[ωB97M-V//r²SCAN+rVV10] Cl-covered Si(001)-2×1, reaction H2(g) + Cl* → H* + HCl(g) (exchange with a surface group; the two bonds swap partners) at a surface Ge atom next to Ge, 2.36 nm² cell (remark: not checked against measurements): reactant adsorption energy (negative if bound) = -0.04 eV, reaction energy ΔE, separated reactants → separated products = 0.45 eV, reaction energy excluding product desorption (separated reactants to adsorbed products) = 0.26 eV, desorption energy of the gaseous product = 0.19 eV
[PBE0-D3(BJ)//ωB97X-D3(BJ)] pre-reactive complex for the silylation reaction AlF3 + SiH2Cl2 → Al(SiHCl2)F2 + HF in the gas phase, singlet (remark: not checked against measurements): enthalpy at 298 K with respect to the infinitely separated reactants = -58.6 kJ mol⁻¹
[r2SCAN] amorphous InGaZnO4 of low density (4.75 g/cm³), O atom (neighbours Ga at 1.87 Å (which has 5 O), Ga at 1.87 Å (4 O), Ga at 1.96 Å (5 O)), defect-free, quenched sample 7 (remark: not checked against measurements; a learned potential made the glass): O 1s binding energy shift without final-state effects, relative to the O average in the defect-free film = 0.35 eV
[PBEsol ΔSCF on r²SCAN+rVV10 geometries] pristine W(110), Ru atom (in C8H8O2Ru; bonded to 6 C, and to 2 W of the surface) of reacted tricarbonyl(1,3-cyclohexadiene)ruthenium (split into C8H8O2Ru (on W) and CO (on W)), coverage 0.88 per nm² (remark: its lab check passed, but had no case like this; its calibration, in a metal, may not carry over; other products may be lower; less sure for a transition metal in a compound): Ru 3d5/2 binding energy (referenced to the Fermi level, calibrated to one measured line) = 280.06 eV
[transition-state theory with Eckart tunneling on ωB97M-V//ωB97X-D3(BJ) (ωB97X-V for some structures)] the gas-phase reaction MoOCl4 + Si(OH)2(OSiH3)2 → Mo(OSi(OH)(OSiH3)2)(OH)Cl4, second reactant: a molecular model of a geminal silanol; surface modeled: silica (remark: not checked against measurements): log10 P_rxn (per collision, T = 100 °C, high-pressure limit) = -20.5, log10 P_rxn (per collision, T = 200 °C, high-pressure limit) = -17.8, log10 P_rxn (per collision, T = 300 °C, high-pressure limit) = -15.9, log10 P_rxn (per collision, T = 400 °C, high-pressure limit) = -14.6
[PBE0-D3(BJ)//ωB97X-D3(BJ)] the gas-phase dissociative ionization e⁻ + ScBr → Sc⁺ + Br + 2 e⁻ (remark: not checked against measurements; includes a large, rough spin-orbit shift; a ground state's spin is unsure): thermodynamic threshold (T = 0 K) = 10.42 eV
[PBE0-D3(BJ)//ωB97X-D3(BJ)] the gas-phase reaction CH3CH2OH + Si(OCH3)(OSiH3)3 → Si(OH)(OSiH3)3 + CH3CH2OCH3, second reactant: a molecular model of a methoxy group; surface modeled: silica (remark: not checked against measurements): enthalpy of reaction at 298 K = -16.3 kJ mol⁻¹
[r²SCAN+rVV10] otherwise H-covered 4H-SiC(000-1), reaction C2H4(g) → C2H4* (addition to dangling bonds; one C atom bonds to each site) at two neighbouring top atoms (bare C and bare C), 0.98 nm² cell: zero-point correction to ΔE_rxn, from the separated reactants to the product = 0.18 eV
[HSE06 on r²SCAN geometries] a-InGaZnO (In:Ga:Zn = 5:1:6), Zn atom (neighbours O at 1.95, 1.97, 1.97 and 2.06 Å; H at 1.91 Å; nearest metal Zn at 2.89 Å; 1.91 Å from the defect) at interstitial H (charge 0; as H on metal; nearest metals Zn at 1.8 Å, Zn at 1.9 Å, In at 2.1 Å, Zn at 2.1 Å and In at 3.2 Å) (remark: a learned potential made the glass; the structure isn't a minimum in HSE06; the isotropic part lacks core polarization; this form is never the stable one in HSE06): Fermi contact term a_iso for ⁶⁷Zn = -24.2 MHz, smallest-magnitude principal value of the ⁶⁷Zn hyperfine tensor = -17.5 MHz, ⁶⁷Zn HFC tensor principal value of intermediate magnitude = -27.1 MHz, largest-magnitude principal component of the zinc-67 hyperfine interaction = -27.9 MHz
[LDA] polar orthorhombic (Pca21) Hf0.5Zr0.5O2 with Sc on 12.5% of the cation sites and compensating vacancies on 3.12% of the O sites, (111) film at -2% biaxial strain, one quasi-random Hf14Zr14Sc4O62 cell (remark: not checked against measurements; the polar phase is strongly distorted): unit-cell parameter a = 5.091 angstrom, cell length b = 4.990 angstrom, c-axis length = 5.022 angstrom
[transition-state theory on rev-vdW-DF2//r²SCAN+rVV10] dimerized Si(100)-(2×1), θ(H) = 1 ML, one H on every dimer atom, reaction Si-H* + SiH3(NiPr2) → Si-SiH3* + HNiPr2 (ligand exchange on a hydrogen-ended surface), 1.18 nm² cell (remark: not checked against measurements): log10 of the rate coefficient in s⁻¹ for crossing the barrier out of the adsorbed state at 100 °C = -1.7, log10 of the rate coefficient in s⁻¹ for crossing the barrier out of the adsorbed state at 200 °C = 1.2, log10 of the rate coefficient in s⁻¹ for crossing the barrier out of the adsorbed state at 300 °C = 3.1, log10 of the rate coefficient in s⁻¹ for crossing the barrier out of the adsorbed state at 400 °C = 4.5
[PBEsol] O in an interstitial site of the Σ3 (112)[1-10] symmetric tilt boundary of CsCl-type NiAl, 1.24 solute atoms per nm² (remark: not checked against measurements): E_seg at the most stable site vs. the same site type in bulk NiAl (negative if bound) = -0.95 eV
[HSE06+D3(BJ)//r²SCAN+rVV10] 4-atom Ru cluster on the bare AlN(10-10) surface, lowest form found, unreacted with the surface (remark: the same calculation in r2SCAN+rVV10 missed its lab check; a larger cell may hold a lower, longer shape): E_b/n relative to isolated adatoms (positive = attractive) = 0.90 eV, per-atom atomization energy of the supported cluster, to free atoms and the bare surface = 3.86 eV, energy to split into supported clusters of 2 and 2 atoms = 0.53 eV
[r²SCAN-D4//ωB97X-D3(BJ)] gas-phase dissociation Si(NMe2)4 → Si(NMe2)3 + NMe2 (remark: not checked against measurements): BDE(0 K) = 3.80 eV
[r2SCAN] amorphous Ga-Zn oxide (Ga:Zn = 2:1), 12 O atoms (those within 4 Å of the defect) at interstitial H (charge -1; as H on metal; nearest metals Ga at 1.6 Å, Ga at 2.1 Å, Ga at 2.9 Å, Zn at 3.1 Å and Zn at 3.2 Å) (remark: not checked against measurements; a learned potential made the glass; usually not the lowest form at this charge; includes a lasting rearrangement of the glass; without the cell's charged background, about 0.2 eV higher per unit of positive charge): average initial-state O 1s core-level binding energy shift relative to the same atoms in the defect-free structure = -0.14 eV
[RPBE on rescaled r²SCAN geometries] hexagonal TaN (tantalum nitride) (No. 187), freestanding 1.78 nm (10-10) film, 14 atomic layers, unlike faces with the top one Ta-terminated, 300 K, current along [1-210] (remark: not checked against measurements): G_ball/W = 9.76 G₀/nm, conductance per unit cross-section in the ballistic limit = 0.421 ×10¹⁵ S/m², specific ballistic conductance (G/A) divided by its bulk value = 10.2, conductivity normalised by its bulk value at the same constant τ = 10.3
[DD-r²SCAN] A-lanthanum oxide, vacancy on the La sublattice (V_La), in its lowest form at each charge (remark: not checked against measurements): Ω_rel for q = -3 with E_F at the valence-band maximum = 9.6 Å3, relaxation volume of the defect with charge -3, electron chemical potential at the CBM = 8.1 Å3, sensitivity of the defect formation energy to biaxial tensile strain in the (001) plane, charge state -3, electron chemical potential at the VBM = -171 meV/%, strain derivative of the defect formation energy for uniaxial stress along [100] (tensile strain positive), charge state -3, E_F at the VBM, minimum over defect orientations = -33 meV/%, strain coefficient of the formation energy (tension positive) for uniaxial loading along [100] with free lateral relaxation, most positive over orientations, charge -3, Fermi level at E_V = -33 meV/%
[rev-vdW-DF2//r²SCAN+rVV10] bare Mo(110) surface, reaction Ru(tmm)(CO)3 → C7H5O3Ru* + H* (by C-H scission; Ru(tmm)(CO)3 = tricarbonyl(trimethylenemethane)ruthenium) at a full inhibitor layer of trimethoxy(propyl)silane (bound by Si(nPr)(OMe)3 → SiC5H13O2* + CH2O* + ½ H2; 2.0 per nm²), 1.54 nm² cell (remark: not checked against measurements): energy change of reaction from isolated reactants to adsorbed products = -0.22 eV
[HSE06-D3(BJ) on r²SCAN+rVV10 geometries] a parallel bilayer of SnS2 on HfS2 midway between AbC AbC and AbC BcA stacking, sites lettered from the bottom, anions in capitals, strained to a common lattice (remark: not checked against measurements; sensitive to the layer spacing, which this method didn't relax): E − E(AbC AbC) = 29.82 meV per unit cell
[r²SCAN+rVV10] bare Ru(0001) surface, reaction C2H5S* → C2H4 + SH* at a full inhibitor layer of ethanethiol (bound by EtSH → C2H5S* + ½ H2; 6.3 per nm²), 1.57 nm² cell (remark: the saddle covers only part of the step): partial charge of the reacting S atom at the transition state from Bader analysis = -0.53 e, partial charge of the reacting H atom at the transition state from Bader analysis = 0.15 e
[HSE06-D3(BJ)//r²SCAN+rVV10] amorphous WO3 with 4.1 OH per nm² (a model of tungsten's native oxide), carrying the product of O-H* + Ru(EtCp)2 → O-Ru(EtCp)* + EtCpH, reaction Ru(EtCp)* + H2 → RuH(EtCp)* + H* (with that H on an atom that held the fragment), 1.46 nm² cell (remark: not checked against measurements; its electronic state is in doubt; may be too low, as electrons probably enter the slab's coarsely sampled conduction band; one patch of a glass that a learned potential made): E_TS − E_IS, with the adsorbed state as initial state (IS) = 1.46 eV, apparent barrier (transition state vs. separated reactants) = 1.00 eV, energy change of reaction from isolated reactants to adsorbed products = 0.26 eV
[r²SCAN+rVV10] NH2/NH-terminated β-Si3N4(10-10) (4.5 NH2/nm², 4.5 NH/nm²), etch step (*N)3Si(NH2) + HF(g) → (*N)3SiF + NH3(g) (HF replacing NH2), 1.32 nm² cell (remark: not checked against measurements): E_ads of the reactant (negative if bound) = -0.88 eV, overall reaction energy (isolated reactants to isolated products) = -1.03 eV, energy of the separated products relative to the separated reactants for the best site found = -1.14 eV, final-state energy relative to the separated reactants (products still adsorbed) = -1.44 eV, desorption energy of the gas-phase product = 0.41 eV
[r2SCAN] W-site Cl at the symmetric tilt grain boundary with (112) boundary plane and [1-10] tilt axis in C11b WSi2, one solute atom per 0.82 nm² (remark: not checked against measurements): Δ(2γ_int) per solute atom in the Rice-Wang model, solute at its most stable site on either fracture surface (negative = embrittling) = -4.61 eV, work of separation with solute minus that without, per area (solute at the most stable site of either fracture surface) = -0.90 J/m2, energy to transfer the solute from a substitutional site in bulk WSi2 to its most stable site on either fracture surface = -6.53 eV
[one-shot HSE06 on r²SCAN+rVV10 orbitals and geometries] Pbcn GeO2 (100) slab model (α-PbO2 prototype, 5 cation layers, no substrate), indexed on a 4.3 × 5.3 × 4.8 Å cell, bare (remark: not checked against measurements): specific surface energy (mean of both faces) = 1.64 J/m2, total energy referenced to the bulk rutile structure (space group P42/mnm) = 636.1 meV per cation, parent-crystal energy referenced to the bulk P42/mnm rutile phase = 115 meV per cation